crystal & space group & theory & average volume per atom [Å³/atom] \\
\hline
SnSiF₆ & C2/c, No. 15 & r²SCAN & 12.8 \\